r2SCAN with the gap of G0W0 from r2SCAN, with independent particles predicts that B2Ga2O7Sr [Cmcm, orthorhombic] (gap: G0W0, wavelength: 193, period: 100, width: 30, height: 150) has a 193 nm refractive index (RI) of the film of 1.82 and an extinction coefficient k of the film at 193 nm of 0.00.
r²SCAN predicts that DyFe10V2 [Immm, orthorhombic] (remark: 4f moments left out) has a largest site-resolved magnetic moment of 2.87 Bohr magnetons, a μ_0M_s of 1.33 T and an absolute value of the spin polarization at EF of 22 %. Measurements on DyFe10V2 (ThMn12 type, I4/mmm) find a saturation moment per atom of 0.512 μB (4.2 K).